crystal & case & functional & remark & ionization potential of the positively poled surface [eV] & VBM depth below the vacuum level of the negative polar face [eV] & electron affinity χ of the positively poled surface [eV] & EA (negative polar face) [eV] & calculated band-gap energy (counting any surface states) [eV] \\
\hline
a free-standing (001) film of 3 cation layers cut from polar orthorhombic (Pca21) Hf0.5Zr0.5O2 & polar axis c, Hf and Zr in alternate planes, with 1 × (F⁻ added on the positive face and O replaced by F on the negative face) per 26 Å² cell & r²SCAN+rVV10 & not checked against measurements; the k-mesh can miss a band edge & 6.04 & 7.38 & 2.51 & 3.84 & 3.53 \\